At the r2SCAN with HSE06's shift level, Te59Ge36Sn5 glass (remark: a learned potential made the glass; this method failed a lab check: Tauc gap, between like materials) shows a theoretical Tauc gap of 0.371 eV.